DFT results

formula, space group, theory, "mean ε2 over 800–2500 nm (interband only, no Drude term)"
Mn2Au, #139, r2SCAN, 10